{"compound": "monoclinic ZrO2", "space_group": "P21/c", "system": "Sr on Zr's site next to Ta on Zr's site, charge -2, spin 1/2, about C1 symmetry, nucleus: Sr with 7 O at 2.29 to 2.48 Å, part of the defect, 3.36 Å from the atom with the most spin", "method": "PBEsol on HSE06 geometries", "remark": "the isotropic part lacks core polarization", "isotropic ⁸⁷Sr hyperfine coupling a [MHz]": 0.20, "axial ⁸⁷Sr hyperfine coupling b (A∥ = a + 2b) [MHz]": -0.13}
{"compound": "ordered Hf0.5Zr0.5O2", "space_group": "Pc", "system": "Sr_Hf-Mg_Hf, polar orthorhombic phase, Hf and Zr in alternate (001) planes, charge -1, spin 1/2, about C1 symmetry, nucleus: Sr with 7 O at 2.32 to 2.49 Å, part of the defect, 3.2 Å from the atom with the most spin", "method": "r2SCAN on HSE06 geometries", "remark": "this charge is never the stable one; the isotropic part lacks core polarization", "isotropic ⁸⁷Sr hyperfine coupling a [MHz]": -12.3, "axial ⁸⁷Sr hyperfine coupling b (A∥ = a + 2b) [MHz]": -3.63}